Calculated properties

According to hybrid DFT (HSE06), substitutional nitrogen (N_O) with additional hydrogen near the a-HfO2/a-In2O3 heterointerface (2.3 Å into the amorphous In2O3 from interface 1) (remark: one site in one model; one charge is only metastable; the glass itself may hold the carrier; the passivant doesn't stay bonded at the defect; includes a wider rearrangement of the stack; its depth differs with its charge; this method missed its lab check) has a (+6/+5) charge transition level above the a-In2O3 VBM of 2.44 eV and a (+5/+4) charge transition level above the a-In2O3 VBM of 2.38 eV.